formula, symmetry, method, K_0 [GPa]
BaCu2O2, I4_1/amd, DFT (PBEsol), 77
MgCd3SeTe3, P3m1, PET-MAD-S 1.6 (machine-learned potential), 39
LaCuSn, F-43m, DFT-LDA, 80
Cu2MgGeTe4, I-4, r2SCAN meta-GGA, 49
LaCu4Ag2, I4/mmm, PET-OMAD-S (machine-learned potential), 99
Zn8PdPt, P4/m, DFT (PBEsol), 132
YC8, P6/mmm, DFT (PBEsol), 195
MgPb3S4, C2/m, DFT (PBEsol), 59